Computed values

compound, space group, method, volume per atom [Å³/atom]
triclinic CuAgAl2C2O2Cl8, "P1, no. 1", r²SCAN+D3(BJ), 23.6